DFT results

r2SCAN+U run on Mn3Cr3Sb2O16 (Cm, #8) finished: mean atomic volume = 11.1 Å³/atom
DFT-r2SCAN run on BaPtCuAl (R3m, #160) finished: abs(C_Q) for Cu = 35.1 MHz, highest zero-field quadrupole resonance frequency of the Cu nuclei = 17.5 MHz, EFG V_zz (Al) = 4.48 ×10²¹ V/m², Al-site field-gradient asymmetry parameter = 0.00, abs(C_Q) for Al = 15.9 MHz, highest zero-field quadrupole resonance frequency of the Al nuclei = 4.77 MHz
r2SCAN+U run on CsRb2V3F12 (P-1, #2) finished: electron effective mass m_e* at 7° to [01−1] = 47 m_0
r2SCAN+rVV10 run on Na4AgBr5 (Immm, #71) finished: C11 = 46.7 GPa, C12 = 13.5 GPa, C13 = 25.1 GPa, C22 = 56.3 GPa, C23 = 13.4 GPa, C33 = 45.6 GPa
r2SCAN+rVV10 run on GaHf2Te4 (C2/m, #12) finished: enthalpy of formation = -0.72 eV atom⁻¹
r2SCAN+U run on NiTi2O5 (C2/c, #15) finished: mean Ni Bader volume = 8.8 Å^3, mean Ti Bader volume = 7.0 Å^3, mean O Bader volume = 12.2 Å^3
r2SCAN+rVV10 run on Ba2P2Se6 (barium hexaselenohypodiphosphate) (R-3, #148) finished: energy above the ground-state hull = 50 meV per atom, energy of cohesion = 3.94 eV atom⁻¹, crystal density = 4.77 g/cm3
DFT-r2SCAN run on Cr7Mn (R-3m, #166) finished: enthalpy of formation = 0.02 eV atom⁻¹
r2SCAN+rVV10 run on LaNI (C2/m, #12) finished: hole density-of-states effective mass = 5.0 m_0, hole effective density of states (Nv) at 300 K = 2.8e+20 cm⁻³, energy separation between the two highest valence bands = 1.34 eV
r2SCAN+U run on BaTm2NiO5 (Immm) finished: largest sphere-integrated spin magnetic moment (4f moments omitted) = 1.60 μB
DFT-r2SCAN run on Y6GaAl5 (Cmmm, #65) finished: mean atomic volume = 23.2 Å³/atom
DFT-r2SCAN run on Cu2Ge (P4/nmm, #129) finished: average Bader charge of Cu = 0.02 e, average Bader charge of Ge = -0.04 e